{"compound": "SrMg5P4", "space_group": "P-3m1", "method": "DFT (PBEsol)", "elastic constant C13 [GPa]": 31.28, "elastic constant C33 [GPa]": 102.0, "elastic constant C44 [GPa]": 38.05, "Poisson's ratio (Voigt–Reuss–Hill average)": 0.261, "vL (polycrystal) [km s⁻¹]": 6.340, "shear sound speed (polycrystalline) [km s⁻¹]": 3.604}